Simulation summary

compound	symmetry	theory	result
H2 S1 Sr2	P-3m1, no. 164	vdW-DF-cx	elastic stiffness constant C13 27.16 GPa; elastic stiffness constant C33 79.92 GPa; elastic stiffness constant C44 32.50 GPa; Poisson's ratio (Voigt–Reuss–Hill average) 0.226; longitudinal acoustic velocity (polycrystalline average) 4.942 km s⁻¹; isotropic aggregate VS 2.942 km s⁻¹
In2 Ni5 Pd1	I4/mmm, no. 139	DFT-PBEsol	elastic stiffness constant C13 150.4 GPa; elastic stiffness constant C33 218.3 GPa; elastic stiffness constant C44 102.7 GPa; maximum site-projected spin moment 0.296 Bohr magnetons; Poisson's ratio (Voigt–Reuss–Hill average) 0.326; longitudinal acoustic velocity (polycrystalline average) 5.190 km s⁻¹